At the r2SCAN level, Sr2Au5Ga3 in Ibam shows a volume of 22 Å³/atom.
At the r2SCAN level, W<sub>4</sub>Nb<sub>5</sub> in I4/mmm, #139 shows a volume of 17 Å³/atom.
According to r2SCAN, InNbP<sub>2</sub>O<sub>8</sub> in C2/m, #12 has a volume of 16 Å³/atom.
According to r2SCAN, In<sub>3</sub>IrSc<sub>3</sub>Ge<sub>2</sub> in P-62m, #189 has a volume of 20 Å³/atom.